Computed values

compound  symmetry  functional  result  experiment
Rb2GaTiCl6  C2/m  HSE06  largest sphere-integrated Ti moment magnitude 0.83 μ_B  -
O6 Se1 Sr1 V1  No. 163  HSE06  largest sphere-integrated V moment magnitude 0.77 μ_B  -
Bi1 F6 K1 Rb1  No. 163  HSE06  largest sphere-integrated Bi moment magnitude 0.15 μ_B; largest sphere-integrated F moment magnitude 0.12 μ_B  -
Fe1 O3 Ti1  No. 63  HSE06  largest sphere-integrated Fe moment magnitude 3.28 μ_B  Fe1 O3 Ti1 (R-3): ordered moment = 4 μB (for Fe, approximate, neutron diffraction)